- HfO2(-111) (monoclinic phase), bare surface modified by O → S exchange at 5.3 nm⁻², recoil ejection of HfS3 from the surface, whole HfS3 group kicked away from the surface along its normal, ligands shared with neighbours included, 3 Hf-O and 5 S-Hf surface bonds, Hf 1.44 Å below the topmost atom, 1.31 nm² slab cell at 0 K: DFT-r2SCAN mean Bader charge of the O bonded to it (before the kick) -1.31 e
- m-zirconium(IV) oxide, Sn incorporated on the Zr sublattice, charge -1, spin 1/2, about C1 symmetry, nucleus: Sn with 6 O at 2.07 to 2.37 Å, part of the defect and with the most spin: DD-PBE0 on HSE06 geometries (remark: this charge is never the stable one; the isotropic part lacks core polarization) isotropic ¹¹⁹Sn hyperfine coupling a -24499 MHz, axial ¹¹⁹Sn hyperfine coupling b (A∥ = a + 2b) -63.3 MHz
- germanium, Rh on a lattice site: DFT-HSE06 (remark: an unsure finite-size correction; unreliable, as a larger cell changes the relaxation energy greatly; this method missed its lab check on levels) relaxation energy (electron capture at charge 0) 0.31 eV
- bilayer of GaSe-type Ga2SSe (Se-Ga-Ga-S from the bottom) on GaS in AbbA BaaB stacking, site letters run upward, cations lowercase and anions uppercase, layers constrained to equal in-plane lattice constants: rev-vdW-DF2 (remark: not checked against measurements) valence band maximum relative to the vacuum above -6.204 eV, conduction band minimum relative to the vacuum above -4.456 eV
- amorphous InGaZnO_x (In/Ga/Zn molar ratio 3/2/1), O atom (bonded to 2 In, 1 Ga and 1 Zn; 3.26 Å from the defect) at an O vacancy with one H 6.8 Å away (charge +1; as H on metal; the missing O was bonded to 2 In, 1 Ga and 1 Zn; the metals nearest to the vacant site are Zn at 1.9 Å, In at 1.9 Å, Ga at 2.3 Å, In at 2.5 Å and In at 3.4 Å): DFT-r2SCAN (remark: such values missed their lab check; a learned potential made the glass; includes a lasting rearrangement of the glass) quadrupole coupling C_Q of ¹⁷O 4.70 MHz, field-gradient asymmetry η 0.22
- amorphous fluorinated silicon oxide (SiOF) with 7 at.% fluorine (simulation cell Si36F8O68), reaction Si-F + H2S → Si-SH + HF of one molecule with one Si-F bond, at one 1.58 Å bond picked for a low transition state and for a low product, with the attacked Si bonded to 1 F and 3 O, and the leaving F to 1 Si: transition-state theory on r2SCAN+rVV10 (remark: not checked against measurements; the glass is a bond-switching model; may be several orders of magnitude too high; no tunnelling or back reaction) log10 of the rate constant in s⁻¹ (once the molecule is beside the bond, 25 °C) -19.3, log10 of the rate per bond in s⁻¹ (in equilibrium with the gas at 1 bar, 25 °C) -19.8
- AlSc in Pm-3m, no. 221, Si solute, Δμi ≤ 0 and vacancy E_f ≥ 0 as the only bounds on the rich limits, no limits from other compounds: RPBE on r2SCAN geometries (remark: the same calculation in r2SCAN missed its lab check; this route is in doubt) equilibrium activation energy of diffusion by Al vacancies, from its most stable site (Sc-rich) 2.56 eV, equilibrium activation energy of diffusion by Al vacancies, from its most stable site (Al-rich) 3.43 eV
- amorphous InGaZnO_x (In/Ga/Zn molar ratio 1/1/4), O atom (neighbours Ga at 1.86 Å (which has 4 O), Zn at 2.07 Å (5 O), Zn at 2.09 Å (4 O), In at 2.25 Å (5 O)), defect-free quenched configuration #5, spectral broadening 1 eV, measured ZnO peak used as the energy calibration standard: LAK with a full core hole on r2SCAN geometries (remark: not checked against measurements; a learned potential made the glass) peak cross-section of the O K-edge absorption (1st of 3 peaks) 0.99 Mb, peak cross-section of the O K-edge absorption (2nd of 3 peaks) 0.65 Mb, peak cross-section of the O K-edge absorption (3rd of 3 peaks) 0.36 Mb